- tetragonal Au1 C2 K1 (space group P4₂/mmc), (001) biaxial strain, ε = -1.2%: WC V/N 24.3 Å^3/atom
- Zn2HgBiI3 (space group Pm): TASK theoretical smallest direct gap 0.294 eV